Calculated properties

* B2 Ca1 O8 Si2 (Pnma), Na interstitial (Na_i): r2SCAN, against HSE06's band edges donor energy level below the bottom of the conduction band 1.47 eV, acceptor CTL w.r.t. VBM 6.20 eV, deepest defect transition level, from the nearer of the VBM and CBM 1.47 eV
* MgIn2SnAs4 (I-42m), Co on Sn's site: r2SCAN+rVV10, against HSE06's band edges donor energy level below the bottom of the conduction band 0.79 eV, acceptor CTL w.r.t. VBM 0.36 eV, deepest defect transition level, from the nearer of the VBM and CBM 0.36 eV, defect emission peak energy 0.42 eV, classical barrier for nonradiative carrier capture 0.33 eV
* lanthanum gallium garnet (Ia-3d), F interstitial (F_i): r2SCAN, against HSE06's band edges donor energy level below the bottom of the conduction band 2.98 eV, deepest defect transition level, from the nearer of the VBM and CBM 1.80 eV, acceptor CTL w.r.t. VBM 1.80 eV
* Be1 Ge1 N2 (Pna2_1), Cl interstitial (Cl_i): r2SCAN, against HSE06's band edges donor energy level below the bottom of the conduction band 1.90 eV, acceptor CTL w.r.t. VBM 3.13 eV, deepest defect transition level, from the nearer of the VBM and CBM 1.90 eV
* platinous sulfide (P4_2/m), Ni interstitial (Ni_i): r2SCAN, against HSE06's band edges donor energy level below the bottom of the conduction band 0.32 eV, deepest defect transition level, from the nearer of the VBM and CBM 0.32 eV
* ordered CdSn0.5Si0.5P2 (I-4), Ge at the P position (GeP): r2SCAN, against HSE06's band edges donor energy level below the bottom of the conduction band 1.74 eV, deepest defect transition level, from the nearer of the VBM and CBM 0.81 eV, ionisation energy of the Ge acceptor (E_A − E_VBM) 0.81 eV
* ordered RuSe0.5S1.5 (P2_1), Rh at the Ru position (RhRu): a hydrogen-like model (on r2SCAN's band mass) (remark: a hydrogen-like estimate) donor energy level below the bottom of the conduction band 0.01 eV, deepest defect transition level, from the nearer of the VBM and CBM 0.01 eV
* Ga2 Ge1 Mg1 N4 (I-42m), Co interstitial (Co_i): r2SCAN, against HSE06's band edges donor energy level below the bottom of the conduction band 0.44 eV, deepest defect transition level, from the nearer of the VBM and CBM 1.62 eV
* ordered ZnTe0.8Se0.2 (P3m1), As at the Se position (AsSe): r2SCAN+rVV10, against HSE06's band edges donor energy level below the bottom of the conduction band 1.38 eV, acceptor CTL w.r.t. VBM 0.13 eV, deepest defect transition level, from the nearer of the VBM and CBM 0.13 eV
* zircon-type scandium orthovanadate (I4_1/amd), Ti at the vanadium position (Ti_V): r2SCAN, against HSE06's band edges donor energy level below the bottom of the conduction band 2.94 eV, acceptor CTL w.r.t. VBM 1.22 eV, deepest defect transition level, from the nearer of the VBM and CBM 1.22 eV, defect emission peak energy 2.53 eV, classical barrier for nonradiative carrier capture 2.02 eV
* ordered Mg0.5Cd0.5Se (P-4m2), Sb at the Se position (SbSe): r2SCAN+rVV10, against HSE06's band edges donor energy level below the bottom of the conduction band 1.78 eV, acceptor CTL w.r.t. VBM 1.32 eV, deepest defect transition level, from the nearer of the VBM and CBM 1.18 eV, defect emission peak energy 0.95 eV, classical barrier for nonradiative carrier capture 0.61 eV
* La2Mo2O9 (P1), interstitial F: r2SCAN, against HSE06's band edges donor energy level below the bottom of the conduction band 2.58 eV, acceptor CTL w.r.t. VBM 1.57 eV, deepest defect transition level, from the nearer of the VBM and CBM 1.57 eV
* Ag1 Al1 Hg2 S4 (I-42m), H interstitial (H_i): a hydrogen-like model (on r2SCAN's band mass) (remark: a hydrogen-like estimate) donor energy level below the bottom of the conduction band 0.01 eV, deepest defect transition level, from the nearer of the VBM and CBM 0.01 eV
* Al2SnO5 (Cmcm), Ni on Al's site: r2SCAN, against HSE06's band edges donor energy level below the bottom of the conduction band 3.14 eV, acceptor CTL w.r.t. VBM 2.62 eV, deepest defect transition level, from the nearer of the VBM and CBM 2.47 eV
* calciotantite (CaTa4O11), Ge at the Ta position (GeTa): r2SCAN, against HSE06's band edges donor energy level below the bottom of the conduction band 3.83 eV, acceptor CTL w.r.t. VBM 1.28 eV, deepest defect transition level, from the nearer of the VBM and CBM 1.28 eV
* dehydroxylated pyrophyllite (Al2Si4O11), Zn interstitial (Zn_i): r2SCAN+rVV10, against HSE06's band edges donor energy level below the bottom of the conduction band 3.00 eV, acceptor CTL w.r.t. VBM 5.86 eV, deepest defect transition level, from the nearer of the VBM and CBM 3.01 eV
* LaY3O6 (Ia-3), interstitial Br: r2SCAN, against HSE06's band edges donor energy level below the bottom of the conduction band 3.55 eV, acceptor CTL w.r.t. VBM 1.92 eV, deepest defect transition level, from the nearer of the VBM and CBM 1.92 eV
* Y3Sc2Ga3O12 (Ia-3d), interstitial Cu: r2SCAN, against HSE06's band edges donor energy level below the bottom of the conduction band 1.00 eV, deepest defect transition level, from the nearer of the VBM and CBM 2.22 eV, acceptor CTL w.r.t. VBM 4.50 eV
* β-InSe (P63/mmc), interstitial Ni: r2SCAN+rVV10, against HSE06's band edges donor energy level below the bottom of the conduction band 0.91 eV, deepest defect transition level, from the nearer of the VBM and CBM 0.29 eV
* beta-zinc diphosphide, Sn at the P position (SnP): r2SCAN, against HSE06's band edges donor energy level below the bottom of the conduction band 0.84 eV, acceptor CTL w.r.t. VBM 1.19 eV, deepest defect transition level, from the nearer of the VBM and CBM 0.60 eV
* Ba2 O7 Ta2 (Cmcm), Al at the Ta position (AlTa): r2SCAN, against HSE06's band edges donor energy level below the bottom of the conduction band 2.80 eV, acceptor CTL w.r.t. VBM 2.31 eV, deepest defect transition level, from the nearer of the VBM and CBM 2.09 eV
* ordered AgGaSe1.5S0.5 (C2), Li interstitial (Li_i): a hydrogen-like model (on r2SCAN's band mass) (remark: a hydrogen-like estimate) donor energy level below the bottom of the conduction band 0.02 eV, deepest defect transition level, from the nearer of the VBM and CBM 0.02 eV
* Ca6 O1 Si2 (P2_1/c), Be interstitial (Be_i): r2SCAN, against HSE06's band edges donor energy level below the bottom of the conduction band 0.31 eV, acceptor CTL w.r.t. VBM 0.50 eV, deepest defect transition level, from the nearer of the VBM and CBM 0.31 eV
* Sn3GeO8 (Immm), As on Ge's site: r2SCAN, against HSE06's band edges donor energy level below the bottom of the conduction band 0.10 eV, deepest defect transition level, from the nearer of the VBM and CBM 0.10 eV